DFT results

Compound & System & Method & Remark & Segregation energy of barium relative to its mid-film position, negative means favorable [eV per Ba] \\
\hline
a free-standing (101) film of 6 cation layers cut from tetragonal (P42/nmc) Hf0.5Zr0.5O2 & indexed on a 3.6 × 3.6 × 5.2 Å cell, Hf and Zr in alternate planes, bare, doped with 1 Ba for Hf and 1 O vacancy per 45 Å² cell, dopants in the second cation layer & r2SCAN on r2SCAN+rVV10 geometries & the same calculation in r2SCAN+rVV10 missed its lab check; the doped film is only metastable; includes the doped film's leaving its phase with the dopants in the middle & -0.109 \\